Calculated properties

Q: What does r2SCAN ΔSCF on r2SCAN+rVV10 geometries give for an O atom (bonded to O, and to Si of the surface) of intact adsorbed O2 on adsorbate-free (100) surface of Si0.5Ge0.5 with p(2×2)-ordered tilted dimers (coverage 0.82 per nm²) (remark: not checked against measurements; one random arrangement of the alloy; at best metastable, as a reacted form is lower; less sure, as electrons probably drifted into a level that the hole pulls down)?
A: The O 1s core-level shift with respect to O bound to 2 H atoms in gaseous H2O is -3.51 eV and the final-state contribution to the O 1s core-level shift relative to O bonded to 2 H in gas-phase H2O is -4.73 eV.

Task: estimate the r2SCAN meta-GGA result for an In atom (with a share of the trapped electrons; neighbours O at 2.16, 2.26, 2.33, 2.40 and 2.42 Å; nearest metal Zn at 2.77 Å; 3.04 Å from the defect) at interstitial H (charge -1; as a hydroxyl; nearest metals Zn at 2.2 Å, In at 2.4 Å, In at 2.6 Å, Zn at 2.7 Å and Zn at 2.8 Å) in a-In–Ga–Zn–O with cation ratio In:Ga:Zn = 2:1:3 (remark: a learned potential made the glass; it may ionize in a larger cell; metals trap two of the electrons, and in HSE06 such forms are almost never as stable as charge +1).
Answer: sphere-projected s population difference for the same atom (defective minus defect-free) 0.11

Q: What does harmonic transition-state theory on RPBE//rev-vdW-DF2 give for *SiF3N(CH3)2 decomposition to *N(CH3)2 + *SiF3 over the Si-terminated (021) facet of ZrSi2 (lattice constants c < a < b) (remark: DFT didn't follow the whole path)?
A: The log10 of the reverse rate constant in s⁻¹ at 300 °C, per site at unit coverages is -2.9 and the log10 of the reactive sticking coefficient at 300 °C is -17.0.

Q: What does r2SCAN+rVV10 give for one Ar atom in amorphous LaAlO3 (at one cell's bottleneck, in a ring of 4 Al, 2 La and 6 O atoms, centred 1.13 Å from the nearest atom of the undisturbed glass, closest contact Ar to O 2.59 Å) (remark: not checked against measurements; a learned potential made the glass; bonds of the glass change)?
A: The Ea for permeation (highest transition state on the easiest route through the glass vs. the free gas) is 3.59 eV and the zero-point contribution to the permeation barrier is 0.03 eV.